Simulation summary

Within r2SCAN meta-GGA, an O atom (bonded to 1 Ga and 3 Zn; 2.84 Å from the defect) at an O vacancy holding one H (charge +1; as H on metal; the missing O was bonded to 3 In and 1 Ga; nearest metals In at 2.1 Å, In at 2.2 Å, Ga at 2.3 Å, In at 2.3 Å and Ga at 3.3 Å) in amorphous InGaZnO₄ (a-InGaZnO₄) (remark: such values missed their lab check; a learned potential made the glass) is found to have a ¹⁷O quadrupolar coupling constant C_Q of -4.18 MHz and an asymmetry parameter η of the electric field gradient tensor of 0.74.